{"compound": "C23H11F5Se2S2", "space_group": "P-1", "method": "PBEsol+D3", "mean atomic volume [A^3/atom]": 11.1}
{"compound": "MgHg2Zn3Te6", "space_group": "P3m1", "method": "DFT-r2SCAN", "mean atomic volume [A^3/atom]": 31.7}
{"compound": "W2N3I3", "space_group": "Pm", "method": "rVV10", "formation energy [eV atom⁻¹]": -0.24}
{"compound": "RhCo3Ag3Pt", "space_group": "P-4m2", "method": "BEEF-vdW", "remark": "doubtful: it includes the strain energy of another functional's geometry", "formation energy [eV atom⁻¹]": 0.33}
{"compound": "C2N2Te3", "space_group": "Pnma", "system": "+3.6% biaxial strain in the (100) plane, other dimensions held", "method": "HSEsol", "theoretical direct band gap [eV]": 2.362}
{"compound": "Ti2CrMo", "space_group": "P4/mmm", "method": "DFT-PBEsol", "mean atomic volume [A^3/atom]": 14.6}
{"compound": "cubic BaFeO3", "space_group": "Pm-3m", "system": "+2.4% uniaxial strain along [111]", "method": "DFT-r2SCAN", "theoretical VBM–CBM gap [eV]": 0.00}
{"compound": "RbVS2", "space_group": "R-3m", "method": "DFT-PBEsol", "total magnetic moment per atom [μB/atom]": 0.50}
{"compound": "Ga3BAs4", "space_group": "Cm", "method": "DFT-PBEsol", "transverse wave speed c_T in a polycrystalline solid [km s⁻¹]": 3.091, "Θ_D (elastic) [K]": 373.4}
{"compound": "BaSrNiSbO6", "space_group": "F-43m", "method": "DFT (LDA)", "N(E) within ~0.2 eV of E_F [states/eV per atom]": 0.235}
{"compound": "Pb2Zn3Se5", "space_group": "R3m", "system": "at 3 GPa", "method": "PET-OMAD-S+D3(BJ) (machine-learned potential)", "mean atomic volume [A^3/atom]": 25.0}
{"compound": "Bi2PTe3", "space_group": "Cm", "method": "rVV10", "formation energy [eV atom⁻¹]": -0.01}